With r2SCAN+rVV10, we obtain for VCrCl4I2 (C2/m) (remark: not the ground state) a density of 3.648 g/cm³, a mean distance to the nearest neighbour of 2.447 Å, a lattice constant a of 6.862 Å, a lattice constant b of 10.90 Å, a lattice constant c of 6.071 Å and a β of the conventional cell of 90.97 °. With HSE06, we obtain for a neutral N vacancy (site 1 of 2) in Zr5C2N3 (#139) (50-atom cell, from the pure elements) (remark: doubtful: it includes the strain energy of another functional's geometry) a defect formation energy of 3.28 eV. Calculations on a Pb substitutional on Sb in CsCaSbCl6 (#149) (25% Pb) with HSE06 yield a theoretical widest gap near the Fermi level of 3.581 eV, a theoretical gap between filled and empty levels of 0.888 eV, a net spin moment of the cell of 1 μB and a largest spin moment on one atom of 0.222 μB. With HSE06, we obtain for CaNiO3 (#140) a net moment of 0.00 μB per atom. Calculations on Na3Bi3ZrS8 (#166) with r2SCAN+rVV10 yield a theoretical band gap of 2.20 eV. With MACE-MPA-0 (machine-learned potential), we obtain for Ru3Rh (#187) a bulk modulus of 340 GPa. With r2SCAN+D3(BJ)-ATM, we obtain for a neutral Zn vacancy (site 1 of 4) in CdZnSeTe (P1) (32-atom cell, from the pure elements) (remark: doubtful: it includes the strain energy of another functional's geometry) a defect formation energy of 2.70 eV. With LDA, we obtain for a (010)-oriented surface of UFeSi (#62) (5.8 Å film) (remark: doubtful: it includes the strain energy of another functional's geometry) a surface energy of 2.22 J/m². With PBEsol, we obtain for a (010)-oriented surface of V3Se4 (#12) (5.0 Å film) (remark: not the ground state) a surface energy of 0.73 J/m². With HISS, we obtain for the (10-10) surface of Sc3ZnAl3Ge2 (P-62m) (5.9 Å film) (remark: doubtful) a work function of 3.22 eV. Calculations on a Pb substitutional on Ag in a sheet of Ag2HfCl6 (1 in 8) with HSE06 yield an electron affinity of 3.67 eV. Calculations on a (110)-oriented surface of Y5PtAu4 (#123) (10.0 Å film) with PET-OMat-S (machine-learned potential) yield a surface energy of 0.84 J/m². With HSE06, we obtain for a Ga substitutional on B (site 4 of 5) in In2B5N7 (#8) (1 in 15) a theoretical widest gap near the Fermi level of 1.775 eV and a theoretical gap between filled and empty levels of 1.775 eV. With LDA, we obtain for a (110)-oriented surface of Ni4AgAl5 (#123) (8.1 Å film) (remark: doubtful: it includes the strain energy of another functional's geometry) a surface energy of 1.87 J/m². Calculations on a neutral native Ga interstitial in Pd6Ga8Al (#148) (30-atom cell, from the pure elements) with HSE06 (remark: doubtful: it includes the strain energy of another functional's geometry) yield a defect formation energy of 1.16 eV. Calculations on a (110)-oriented surface of Nb3W2Mo (#99) (9.0 Å film) with HSE12+SOC yield a density of states within about 0.2 eV of the Fermi level of 0.605 states/eV per atom. Calculations on the (001) surface of Ca2NF (Fd-3m) (4.9 Å film) with HSE06 yield a theoretical smallest direct gap of 1.896 eV. Calculations on a (101)-oriented surface of Nb2PdSi2 (#127) (12.7 Å film) with rev-vdW-DF2 yield a work function of 4.16 eV. Calculations on Hf3Mn2Pd (P4/mmm) with SevenNet-l3i5 (machine-learned potential) yield a lowest optical phonon at the zone centre (negative if imaginary) of 33.84 cm⁻¹. Calculations on a (11-20)-oriented surface of Cs4RbCuSb2 (#166) (12.7 Å film) with r2SCAN+rVV10 yield a surface energy of 0.29 J/m². Calculations on a W substitutional on Nb in L12 NbRu3 (1 in 8) with r2SCAN+rVV10 yield a substitution energy of 0.49 eV. With SG4, we obtain for a (11-20)-oriented surface of CaAu2Al (#166) (6.7 Å film) (remark: doubtful: it includes the strain energy of another functional's geometry) a surface energy of 1.01 J/m². Calculations on a neutral Ti vacancy in SrCaTi2O6 (#121) (40-atom cell) with r2SCAN yield a net spin moment of the cell of 4 μB and a largest spin moment on one atom of 0.408 μB. Calculations on a Hf substitutional on In (site 2 of 2) in In2Al2BAs5 (#160) (1 in 8) with r2SCAN (remark: doubtful) yield a substitution energy of 0.16 eV. With PBEsol, we obtain for a (100)-oriented surface of Ag2Zn3Ga2 (#12) (13.0 Å film) a work function of 4.38 eV. Calculations on a Cu substitutional on Ni in Fe7Ni2 (#164) (1 in 8) with r2SCAN yield a density of states within about 0.4 eV of the Fermi level of 0.686 states/eV per atom, a spin polarisation near the Fermi level of -60.76 %, a net spin moment of the cell of 82.3 μB and a largest spin moment on one atom of 2.917 μB. With HSE06+D3(BJ), we obtain for an isolated sheet of WMoS2Te2 (#6) (1 layer) (remark: doubtful) an electron affinity of 4.60 eV. Calculations on CaMg3B16 (#6) with r2SCAN yield a mean electron mass of 0.56 electron masses. Calculations on Tl substituting for In in Ba2AuInO4 (P4/mmm) (1 in 4) with r2SCAN yield a substitution energy of 3.12 eV. With HLE17, we obtain for a (11-20)-oriented surface of SrRuFeO6 (#149) (5.0 Å film) a net moment of 0.44 μB per atom. With PBEsol, we obtain for Pd8Ag (#139) a density of states within about 0.2 eV of the Fermi level of 1.795 states/eV per atom. Calculations on Y2Pd2In (#127) with r2SCAN+SOC (remark: doubtful) yield a density of states within about 0.2 eV of the Fermi level of 0.444 states/eV per atom.